YScH2Cl4 [P-6m2] was studied in HSE06, where its calculated minimum direct band gap equals 4.23 eV and its calculated band gap with SOC equals 4.23 eV.

Ag2C2O5 [P1] was studied in HSE06, where its calculated minimum direct band gap equals 3.63 eV and its calculated band gap with SOC equals 3.56 eV.

Cs3Ca2PbF9 [P-3m1] was studied in HSE06, where its calculated minimum direct band gap equals 6.73 eV, its calculated band gap with SOC equals 5.84 eV and its calculated spin-orbit-corrected direct band-gap energy equals 5.92 eV.

Within HSE06, Cs2Li2TiS4 [P4_2/mcm] is found to have a calculated minimum direct band gap of 3.60 eV and a calculated band gap with SOC of 3.39 eV.

Within HSE06, Rb3GeS3 [C2/m] is found to have a calculated minimum direct band gap of 3.41 eV and a calculated band gap with SOC of 3.35 eV.

BaCaMgBi2 [Cmc21] was studied in HSE06, where its calculated minimum direct band gap equals 0.91 eV, its calculated band gap with SOC equals 0.11 eV and its calculated spin-orbit-corrected direct band-gap energy equals 0.49 eV.

Within HSE06, AsN [C2/m] is found to have a calculated minimum direct band gap of 2.82 eV, a calculated band gap with SOC of 2.14 eV and a calculated spin-orbit-corrected direct band-gap energy of 2.77 eV.

Within r²SCAN+rVV10, Tl9CeTe6 [I4/m] is found to have a calculated minimum direct band gap of 0.69 eV and a calculated band gap with SOC of 0.47 eV.